Computed values

| crystal | symmetry | theory | result |
|---|---|---|---|
| Sr2TaNbO7 | Cm | HSE06 | mean distance from Nb to its 4 nearest neighbours 1.865 Å; mean distance from Ta to its 4 nearest neighbours 1.878 Å |
| NbO2F | Cc | rVV10 | mean distance from Nb to its 4 nearest neighbours 1.929 Å |